Calculated properties

Fe5Ir3 (Cmmm), (112) surface
functional: DFT (r2SCAN)
surface energy: 2.6 J/m2

Dy6C3S2 (C2/m)
functional: DFT (r2SCAN)
shear modulus: 67 GPa
Young's modulus: 163 GPa